Within r2SCAN on r2SCAN+rVV10 geometries, a surface O atom (bonded to H, and to S of the adsorbate; accepting an H bond from O, donating an H bond to O; 0.1 Å below the adsorbate-free surface's top heavy atom) beside reacted atomic S (turned into HOS (with OH from the slab, on Al)) on a-Al2O3 (7.2 OH/nm²) (coverage 0.90 per nm²) (remark: one small patch, and a learned potential made the glass; the surface is metastable, as it has a lower form; other products may be lower) is found to have a Bader charge of O (ground state) of -1.19 e and a Bader charge of O (with the core hole, counting its charge) of -0.76 e.
An O atom (in C5CrO5; bonded to C and Cr) of reacted Cr(CO)6 (split into C5CrO5 (on Al and Ru) and CO (on Al and Ru)) on bare RuAl(110) (coverage 1.00 per nm²) was studied in r2SCAN on r2SCAN+rVV10 geometries (remark: other products may be lower), where its Bader charge of O (ground state) equals -1.15 e, its Bader charge of O (with the core hole, counting its charge) equals -0.75 e and its adsorbate's gain of Bader electrons with the core hole (which overstates the charge transfer) equals 0.99.
Within r2SCAN on r2SCAN+rVV10 geometries, a surface O atom (bonded to 2 H and Zr; donating an H bond to S; 0.5 Å above the adsorbate-free surface's top heavy atom) beside reacted MeSH (split into CH3S (on Zr) and H (on O)) on hydroxylated monoclinic ZrO2(-111) surface (4.5 bridging OH/nm²) (coverage 0.75 per nm²) (remark: other products may be lower) is found to have a Bader charge of O (ground state) of -1.31 e and a Bader charge of O (with the core hole, counting its charge) of -0.84 e.
Interstitial O in MgO (space group Fm-3m) (charge 0) was studied in DFT-r2SCAN, where its Bader charge of O (one atom 0.0 Å from the defect's centre) equals -0.85 e, its Bader charge of O (one atom 1.4 Å from the defect's centre) equals -0.85 e, its Bader charge of Mg (mean over 3 atoms 1.9 Å from the defect's centre) equals 1.66 e, its Bader charge of O (mean over 3 atoms 2.5 Å from the defect's centre) equals -1.66 e, its Bader charge of Mg (mean over 3 atoms 2.7 Å from the defect's centre) equals 1.66 e and its Bader charge of Mg (one atom 2.9 Å from the defect's centre) equals 1.67 e.
Within DFT-r2SCAN, a Sb-for-La substitution in hexagonal La2O3 (charge 0) is found to have a Bader charge of O (mean over 4 atoms 2.1 Å from the defect's centre) of -1.36 e, a Bader charge of O (one atom 3.1 Å from the defect's centre) of -1.41 e, a Bader charge of O (mean over 2 atoms 3.2 Å from the defect's centre) of -1.41 e, a Bader charge of La (mean over 3 atoms 3.7 Å from the defect's centre) of 2.10 e, a Bader charge of O (one atom 3.9 Å from the defect's centre) of -1.37 e and a Bader charge of La (mean over 4 atoms 3.9 Å from the defect's centre) of 2.10 e.
A F-for-O substitution paired with a Mg-for-In substitution in bixbyite In2O3 (charge 0, on the In site with 6 O at 2.18 Å) was studied in DFT-r2SCAN, where its Bader charge of O (one atom 3.3 Å from the defect's centre) equals -1.28 e, its Bader charge of O (one atom 3.4 Å from the defect's centre) equals -1.28 e, its Bader charge of O (one atom 3.5 Å from the defect's centre) equals -1.28 e, its Bader charge of O (one atom 3.6 Å from the defect's centre) equals -1.28 e and its Bader charge of In (mean over 2 atoms 4.1 Å from the defect's centre) equals 1.92 e.
A Si-for-Hf substitution paired with the N interstitial in monoclinic HfO2 (charge +1) was studied in DFT-r2SCAN, where its Bader charge of O (one atom 1.8 Å from the defect's centre) equals -0.91 e, its Bader charge of O (one atom 1.9 Å from the defect's centre) equals -0.88 e, its Bader charge of O (one atom 2.0 Å from the defect's centre) equals -1.49 e, its Bader charge of O (mean over 2 atoms 2.2 Å from the defect's centre) equals -1.52 e, its Bader charge of O (one atom 2.6 Å from the defect's centre) equals -1.30 e and its Bader charge of O (one atom 2.7 Å from the defect's centre) equals -1.29 e.
a single O atom inserted into amorphous WSi2 (in one cell, at the most stable site, with nearby atoms Si 1.70, Si 1.75, Si 1.91 Å away) was studied in DFT-r2SCAN (remark: a learned potential made the glass), where its Bader charge of O equals -1.74 e, its rough partial volume of O equals 7.7 Å³ and its largest displacement of a host atom (one of Si) equals 0.53 Å.
A surface O atom (bonded to 3 Ru, and to Ga of the adsorbate; level with the adsorbate-free surface's top heavy atom) beside intact adsorbed GaMe3 on Ru(0001), with a quarter layer of O in hcp hollows (2×2) (coverage 0.99 per nm²) was studied in r2SCAN on r2SCAN+rVV10 geometries (remark: at best metastable, as a reacted form is lower), where its Bader charge of O (ground state) equals -1.00 e and its Bader charge of O (with the core hole, counting its charge) equals -0.72 e.
Within DFT-r2SCAN, the H interstitial paired with the H interstitial in sinoite (Si2N2O) (charge 0) is found to have a Bader charge of O (mean over 2 atoms 2.4 Å from the defect's centre) of -1.64 e, a Bader charge of N (mean over 2 atoms 2.6 Å from the defect's centre) of -2.31 e, a Bader charge of Si (mean over 2 atoms 2.9 Å from the defect's centre) of 3.13 e, a Bader charge of O (one atom 2.9 Å from the defect's centre) of -1.64 e, a Bader charge of N (mean over 2 atoms 2.9 Å from the defect's centre) of -2.31 e and a Bader charge of N (mean over 2 atoms 3.0 Å from the defect's centre) of -2.31 e.
Within DFT-r2SCAN, the F interstitial paired with the F interstitial in InGaZnO4 (space group P2/m) (Ga and Zn ordered in rows, charge -2, on the O site with 2 Ga at 1.90 Å and 2 Zn at 1.99 to 2.34 Å) is found to have a Bader charge of O (one atom 1.5 Å from the defect's centre) of -1.29 e, a Bader charge of Ga (one atom 2.1 Å from the defect's centre, the lower in value of 2 sorts there) of 1.94 e, a Bader charge of Ga (one atom 2.1 Å from the defect's centre, the higher in value of 2 sorts there) of 2.01 e, a Bader charge of Zn (one atom 2.1 Å from the defect's centre) of 1.38 e, a Bader charge of Zn (one atom 2.2 Å from the defect's centre) of 1.35 e and a Bader charge of O (one atom 2.9 Å from the defect's centre) of -1.28 e.
Within r2SCAN on r2SCAN+rVV10 geometries, an O atom (in CO; bonded to C, and to Mo of the surface) of reacted CO2 (split into O (on Mo) and CO (on Mo)) on bare (110)-oriented molybdenum surface (coverage 0.89 per nm²) (remark: other products may be lower) is found to have a Bader charge of O (ground state) of -1.17 e, a Bader charge of O (with the core hole, counting its charge) of -0.77 e and an adsorbate's gain of Bader electrons with the core hole (which overstates the charge transfer) of 0.90.